PBEsol run on Mg2CuInSe4 [Cm, #8], v_Se^× center (next to 1 In and 3 Mg), 32-atom host supercell, chemical potentials taken from the elemental phases finished: formation energy = 3.0 eV
PBEsol run on In2GeSTe2 [P3m1, #156], Te_S^× center, 24-atom host supercell, chemical potentials taken from the elemental phases finished: formation energy = 0.4 eV
r²SCAN run on TaNb2WP4 [Pmm2, #25], v_P^× center (next to 2 Nb and 4 W), 32-atom host supercell, chemical potentials taken from the elemental phases finished: formation energy = 3.8 eV
r2SCAN+rVV10 run on Sn3Ge5Se5Te3 [Pm, #6], v_Ge^× center (site 1 of 5), 32-atom host supercell, chemical potentials taken from the elemental phases (remark: doubtful: the cells may differ in a second way, such as a distortion that only some of them made, so their differences needn't come from the stated change) finished: formation energy = 1.8 eV
PBEsol run on HfPtNi4 [F-43m, #216], v_Hf^× center, 24-atom host supercell, chemical potentials taken from the elemental phases finished: formation energy = 6.3 eV
HSE06 run on TiSnPtS6 [Cm, #8], Ti_i^× center, 27-atom host supercell, chemical potentials taken from the elemental phases (remark: doubtful: it includes the strain energy of another functional's geometry) finished: formation energy = -1.7 eV
vdW-DF-C09 run on weberite Sr2Sb2O7, v_O^× center (site 1 of 3), 44-atom host supercell, chemical potentials taken from the elemental phases (remark: doubtful: it includes the strain energy of another functional's geometry) finished: formation energy = 3.7 eV
r²SCAN run on Cd2Zn3S3Se2 [Cm, #8], v_S^× center (next to 4 Zn), 30-atom host supercell, chemical potentials taken from the elemental phases finished: formation energy = 4.1 eV
BLYP run on YSc2InN4 [C2/m, #12], v_N^× center (next to 1 In, 4 Sc and 1 Y), 32-atom host supercell, chemical potentials taken from the elemental phases (remark: doubtful: it includes the strain energy of another functional's geometry) finished: formation energy = 2.7 eV
PBEsol run on In3GaPAs3 [P1, #1], In_P^× center, 32-atom host supercell, chemical potentials taken from the elemental phases finished: formation energy = 2.3 eV
PBEsol run on SnGe9 [Imm2, #44], O_i^× center, supercell size: 30 atoms, chemical potential limit: Ge-rich (remark: doubtful: it relaxed to a cell whose proportions differ from the given one's by over 8%) finished: formation energy = -1.5 eV
HSE06 run on Y3CuSiSe7 [P63, #173], Se_i^× center, 24-atom host supercell, chemical potentials taken from the elemental phases (remark: doubtful: it includes the strain energy of another functional's geometry) finished: formation energy = 2.0 eV
optB86b-vdW run on Ge5Si2C9 [Pm, #6], Ge_i^× center, 32-atom host supercell, chemical potentials taken from the elemental phases (remark: doubtful: it includes the strain energy of another functional's geometry) finished: formation energy = 3.6 eV
PET-MAD-S 1.6 (machine-learned potential) run on Pd5Ag2Te [I4mm, #107], Ag_Pd^× center (12-fold site), 32-atom host supercell, chemical potentials taken from the elemental phases finished: formation energy = 0.3 eV
PBEsol run on HfVSi2O7 [C2, #5], He_i^× center, 33-atom host supercell, chemical potentials taken from the elemental phases finished: formation energy = 0.6 eV
HSE06 run on FeNi5B6 [Amm2, #38], Fe_Ni^× center (site 2 of 3), 36-atom host supercell, chemical potentials taken from the elemental phases (remark: doubtful: it includes the strain energy of another functional's geometry) finished: formation energy = 0.2 eV
MS-PBEl run on Cs2AuSb [Cmcm, #63], v_Sb^× center, 32-atom host supercell, chemical potentials taken from the elemental phases (remark: doubtful: it includes the strain energy of another functional's geometry) finished: formation energy = 2.6 eV
HSE06 run on La5Ag2Sn [I4/mcm, #140], v_La^× center (14-fold site), 32-atom host supercell, chemical potentials taken from the elemental phases (remark: doubtful: it includes the strain energy of another functional's geometry) finished: formation energy = 1.3 eV
SCAN+rVV10 run on Ta3W [R-3m, #166], Ta_W^× center, supercell size: 32 atoms, chemical potential limit: W-rich (remark: doubtful: it includes the strain energy of another functional's geometry) finished: formation energy = 0.0 eV
PBEsol run on YZr2Co9 [R3m, #160], Y_Co^× center (site 5 of 5), 36-atom host supercell, chemical potentials taken from the elemental phases finished: formation energy = 2.2 eV
SOGGA run on Sc4Pt2AuAg [R-3m], neutral H interstitial, 32-atom cell, from the pure elements (remark: doubtful: it includes the strain energy of another functional's geometry) finished: formation energy = -0.3 eV
HSE06 run on YZr2Ga9 [P4/mmm], neutral Zr vacancy, 24-atom cell, from the pure elements (remark: doubtful: it includes the strain energy of another functional's geometry) finished: formation energy = 2.2 eV
rVV10 run on In4Ga2Te3Se3 [P3m1], neutral Se vacancy (site 3 of 3), 36-atom cell, from the pure elements finished: formation energy = 2.3 eV
optB88-vdW run on Nb2CuZn3 [P63/mmc, #194], v_Nb^× center, 36-atom host supercell, chemical potentials taken from the elemental phases (remark: doubtful: it includes the strain energy of another functional's geometry) finished: formation energy = 2.0 eV
SevenNet-0 (machine-learned potential) run on BaHBr2 [P2/m, #10], v_H^× center, 32-atom host supercell, chemical potentials taken from the elemental phases finished: formation energy = 2.0 eV
PET-OMat-S+D3(BJ) (machine-learned potential) run on Cu2SnBr6, Sn_Cu^× center in a sheet, 36-atom host supercell, chemical potentials taken from the elemental phases finished: formation energy = -1.0 eV
r²SCAN run on PdAu3 [Pmm2, #25], v_Au^× center (site 1 of 3), supercell size: 32 atoms, chemical potential limit: Pd-rich finished: formation energy = 0.6 eV
SCAN run on YScNb2Ge2 [P4mm, #99], H_i^× center, 24-atom host supercell, chemical potentials taken from the elemental phases (remark: doubtful: it includes the strain energy of another functional's geometry) finished: formation energy = -0.9 eV
rev-vdW-DF2 run on Pb4S3Se [P2/m, #10], v_Se^× center, 32-atom host supercell, chemical potentials taken from the elemental phases (remark: doubtful: it includes the strain energy of another functional's geometry) finished: formation energy = 2.1 eV
r²SCAN run on LaGe3 [R-3m, #166], v_Ge^× center (12-fold site), supercell size: 48 atoms, chemical potential limit: Ge-rich finished: formation energy = -0.2 eV
HSE06 run on Ca2ScPt7P3 [I-4m2], neutral Sc-on-Pt antisite (site 2 of 4), 26-atom cell, from the pure elements (remark: doubtful: it includes the strain energy of another functional's geometry) finished: formation energy = 0.8 eV
r²SCAN run on AuGa2Se4 [P-42m], neutral Se vacancy, 28-atom cell, from the pure elements finished: formation energy = 1.2 eV